Computed values

Compound, Symmetry, Functional, ρ_calc [g cm⁻³], Energy above the convex hull of competing phases [meV/atom], E_coh per atom [eV per atom], Electronic density of states at the Fermi level N(EF) [per eV per atom]
Au1 B3 H3 Na3, Im-3, r2SCAN, 2.75, 98, 3.45, 0.09